First-principles data

- Ga5As3Te3 (Cm), temperature: 750: DFT (r2SCAN) c-axis lattice thermal conductivity at 750 K from the Boltzmann transport equation with r2SCAN 3.19 W/m-K